Crystal, Symmetry, Theory, Result
orthorhombic Br4FeLi2, Cmmm, r2SCAN+U, average Li Bader charge 0.91 e; average Fe Bader charge 1.25 e; average Br Bader charge -0.77 e
trigonal As2CaNi2, P-3m1, r2SCAN, L* 79; CIELAB red-green coordinate a* -4; CIELAB b* 22; metric chroma C*ab 22
Nb2RhIr3, Cmmm, r2SCAN, formation enthalpy -0.63 eV atom⁻¹
orthorhombic Ca3Ge3Ir, Cmcm, r2SCAN, formation enthalpy -0.72 eV atom⁻¹